| crystal | symmetry | theory | result |
|---|---|---|---|
| CaGeLi$_{2}$O$_{4}$ | I$\bar{4}$2m | r²SCAN | bulk modulus 93 GPa |
| ordered K$_{2}$Se$_{0.5}$S$_{0.5}$ | P4/mmm | r²SCAN with independent particles and HSE06's gap, at long wavelengths | long-wave birefringence by independent particles 0.001; long-wave refractive index by independent particles 1.77 |
| ZnFe7O8 | P-1 | derived from harmonic phonons (r²SCAN+U, with PBEsol+U's Born charges) | harmonic heat capacity per volume at 298 K by r2SCAN+U 3.41 MJ/(m³·K) |
| B$_{2}$GdRh$_{3}$ | P6/mmm | PBEsol, quasi-harmonic to first order | thermal pressure coefficient at 300 K by PBEsol 6.37 MPa/K; thermal expansion along a at 300 K by PBEsol -3.5 10⁻⁶/K; thermal expansion along b at 300 K by PBEsol -3.5 10⁻⁶/K; thermal expansion along c at 300 K by PBEsol 35.9 10⁻⁶/K |
| CuGe$_{3}$Sr | I4mm | isotropic Eliashberg theory in PBEsol | superconducting temperature by isotropic Eliashberg theory 0.2 K |
| Zr8Ti2Sb7 | Pnnm | r²SCAN | spin polarisation of the current, negative for the minority spin 0.0 %; lowest plasma frequency of any direction 1.69 eV; highest plasma frequency of any direction 1.87 eV; resistivity times mean free path 36.0 10⁻¹⁶ Ω m²; resistivity times mean free path, along the best axis 34.5 10⁻¹⁶ Ω m²; resistivity times mean free path, along the worst axis 38.5 10⁻¹⁶ Ω m² |
| Ag$_{3}$Na$_{3}$P$_{2}$ | R$\bar{3}$m | HSE06 | calculated band gap 0.76 eV |
| BaCdO$_{2}$ | Pnma | r²SCAN | density 6.91 g/cm³; energy above competing phases -22 meV/atom; cohesive energy 4.25 eV/atom |